Compound	Functional	Remark	Result
Pn-3m Cu2O (111) on top of Fm-3m SnF3 (111)	r²SCAN+rVV10	-	ideal work of separation (W_sep) 0.63 J/m2; closest atomic contact across the interface 1.92 Å; interface dipole barrier 0.33 eV
I4/mcm TiSb2 (101) on top of C2/c Y2SiO5 (20-1)	r²SCAN+rVV10	this method failed a lab check: work of separation	ideal work of separation (W_sep) 1.08 J/m2
Cmcm ZrSi2 (010) on top of Pm-3m BaZrO3 (100)	r²SCAN+rVV10	this method failed a lab check: work of separation	ideal work of separation (W_sep) 1.68 J/m2
P4_12_12 SiO2 (001) on top of R3m InSe (0001)	r²SCAN+rVV10	-	ideal work of separation (W_sep) 0.64 J/m2; closest atomic contact across the interface 2.09 Å; interface dipole barrier 2.40 eV